HSE06 on r2SCAN geometries run on low-density a-InGaZnO4 (ρ = 4.75 g/cm³), O atom (bonded to 1 In and 3 Ga; 3.66 Å from the defect) at an O vacancy (charge 0; the missing O was bonded to 1 In, 1 Ga and 2 Zn; nearest metals Zn at 2.1 Å, Ga at 2.2 Å, In at 2.3 Å, Zn at 2.4 Å and Zn at 3.0 Å) (remark: such values missed their lab check; a learned potential made the glass) finished: electric quadrupole coupling constant C_Q of the O-17 nucleus = 5.06 MHz